DFT results

* H$_{6}$O$_{2}$ICl in R3m: TM (remark: doubtful: it includes the strain energy of another functional's geometry) formation energy per atom -0.75 eV per atom
* Au2SnGeTe4 in Fmm2: SCAN+rVV10 (remark: doubtful: it includes the strain energy of another functional's geometry) formation energy per atom 0.01 eV per atom
* SrCa$_{2}$Cd$_{3}$O$_{6}$ in C2/m: r²SCAN formation energy per atom -2.20 eV per atom
* Nb$_{2}$V$_{3}$Al in R$\bar{3}$m: PET-OMAD-S (machine-learned potential) formation energy per atom -0.11 eV per atom
* RbZnInBr$_{6}$ in P312: vdW-DF3-opt2 formation energy per atom -1.27 eV per atom
* BaMg$_{4}$Ge$_{2}$Si in P4/mmm: SCAN+rVV10 formation energy per atom -0.42 eV per atom
* MgCrO$_{2}$ in P4/mmm: GGA-PBEsol (remark: not the ground state) formation energy per atom -1.92 eV per atom
* ZrVRu$_{2}$ in Fm$\bar{3}$m: TM formation energy per atom -0.34 eV per atom